Computed values

crystal & space group & case & theory & remark & result \\
\hline
tetragonal MgTiCu$_4$In$_2$ & P4/mmm & - & r²SCAN & - & length of lattice vector a 4.428 Å; length of lattice vector c 6.227 Å \\
HfGeTe & P4/nmm & (100) surface, 7.7 Å film & rev-vdW-DF2 & - & D(E) averaged from about 0.2 eV below to about 0.2 eV above E$_F$ 0.263 states/eV per atom \\
trigonal Al$_2$B$_2$P$_3$As(11$\bar{2}$0) slab & P3m1 & 7.0 Å thick film & HSE & - & theoretical band gap E$_g$ 1.9 eV \\
Ba3Mg2 & P4/mmm & (110) surface, 6.0 Å film & GGA-PBEsol & - & D(E) averaged from about 0.2 eV below to about 0.2 eV above E$_F$ 1.375 states/eV per atom \\
trigonal CsKNaP & P$\bar{3}$m1 & - & HLE16 & - & relative permittivity ε$_r$ (electronic contribution, averaged over directions) 4.791; directionally averaged long-wavelength refractive index 2.189 \\
IrCo3Ni2 & P3m1 & (11-20) surface, 6.4 Å film & HISS & doubtful: the run may have ended in a false, metastable or unconverged electronic or spin state & total magnetic moment per atom 1.4 Bohr magnetons per atom \\
trigonal HfZr$_2$SnSe$_8$ & P$\bar{3}$m1 & vanadium substituting for tin, substituted fraction x = 1/4 & r²SCAN+D3(BJ) & - & length of lattice vector a 3.779 Å; length of lattice vector c 24.51 Å; average distance from the dopant site to its 6 nearest neighbors 2.560 Å; relative change in volume per atom -1.581 % \\
InAlAsSb & P3m1 & (11-20) surface, 4.3 Å film & HISS+SOC & - & theoretical lowest direct band-gap energy E$_{dir}$ 2.418 eV \\
tetragonal YAgSe$_2$ & P$\bar{4}$2$_1$m & barium substituting for yttrium (Ba$_{Y}$), doped with 12.5% barium & LDA & - & theoretical max. energy gap near E$_F$ 0.934 eV; theoretical occupied-unoccupied gap 0.000 eV \\
Zn2SnGeAs4 & I-4 & - & HSEsol & - & theoretical band gap E$_g$ 0.8 eV \\
trigonal LiLuSTe(11$\bar{2}$0) slab & P3m1 & 6.1 Å thick film & HSE & - & theoretical lowest direct band-gap energy E$_{dir}$ 2.671 eV \\
rhombohedral Hg$_2$Zn$_3$Se$_4$Te(010) slab & R3m & 8.4 Å thick film & MS-B86bl & - & theoretical lowest direct band-gap energy E$_{dir}$ 1.204 eV \\